Computed values

Formula  System  Functional  Remark  Si-Si distance at the transition state (a bond that the reaction breaks, shorter of two) [Å]  Si-Si distance at the transition state (a bond that the reaction breaks, longer of two) [Å]
Si(111) surface with each topmost Si atom bonded to one H atom  etch step (*Si)2SiBr2 → the surface without it + SiBr2(g) (SiBr2 leaving; once the site has reacted with 1 HBr), 1.15 nm² surface cell  r2SCAN+rVV10  the saddle may be that of another motion  3.98  4.83